Computed values

When Pb₂InNbO₆ (Imm2, orthorhombic) is calculated with DFT (r2SCAN), the electron effective mass is 0.42 m_0.
When HgNbO3 (C2/m) is calculated with DFT (r2SCAN), the electron effective mass is 0.56 m_0.
We ran DFT (r2SCAN) on Cd2ZnSi2O7 (P-421m) and found that its electron effective mass is 0.35 m_0.
When SrAgP (P6₃/mmc, hexagonal) is calculated with r²SCAN+rVV10, the electron effective mass is 0.55 m_0.
We ran r²SCAN+rVV10 on TlLaCd₂Se₄ (P3̄m1, trigonal) and found that its electron effective mass is 0.18 m_0.
We ran r²SCAN+rVV10 on Rb₂TlSbI₆ (I4/m, tetragonal) and found that its electron effective mass is 0.19 m_0.
We ran r²SCAN+rVV10 on tetragonal Ag₂HgI₄ and found that its electron effective mass is 0.27 m_0.
When WMo₂Se₆ (P6̄m2, hexagonal) is calculated with r²SCAN+D4, the electron effective mass is 0.88 m_0.